Formula & Space group & System & lab value & Functional & Remark & Surface energy σ [J m-2] \\
\hline
Pb$_{2}$SeTe(100) & C2/m & 14.5 Å thin film & - & PBEsol & - & 0.39 \\
Ta & Im-3m & (001) surface, 11.5 Å film & Ta (Im-3m): mean surface energy = 2.5 J/m² (solid at melting point) & EAM (force field) & - & 2.03 \\
NbRuO$_{4}$(100) & Cmmm & 13.0 Å thin film & - & SevenNet-0 (machine-learned potential) & - & 1.08 \\
β-GeTe(100) & - & 6.0 Å thin film & - & PBE & doubtful: it includes the strain energy of another functional's geometry & 0.07 \\
Mo$_{2}$Nb(010) & Fmmm & 6.8 Å thin film & - & SevenNet-0 (machine-learned potential) & - & 2.55 \\
Ga$_{3}$PdLa(100) & I$\bar{4}$m2 & 8.5 Å thin film & - & PBE & doubtful: it includes the strain energy of another functional's geometry & 1.00 \\
GaAlN$_{2}$(100) & P$\bar{4}$m2 & 11.0 Å thin film & - & r²SCAN+D3(BJ) & - & 2.52 \\
WMo & Cmmm & (100) surface, 11.1 Å film & - & rVV10 & doubtful: it includes the strain energy of another functional's geometry & 3.88 \\